Computed values

Formula, Case, Theory, Remark, Quadrupole coupling C_Q of ¹⁷O [MHz], Field-gradient asymmetry η
InGaZnO4 in the amorphous phase, "O atom (of a hydroxyl; neighbours Ga at 1.87 Å (which has 4 O), In at 2.27 Å (5 O); H at 0.993 Å; 0.99 Å from the defect) at an O vacancy holding two H (charge +2; as one H on metal and a hydroxyl; the missing O was bonded to 3 In and 1 Ga; nearest metals In at 2.1 Å, In at 2.2 Å, Ga at 2.3 Å, In at 2.4 Å and Ga at 3.4 Å)", DFT-r2SCAN, such values missed their lab check; a learned potential made the glass, 5.60, 0.77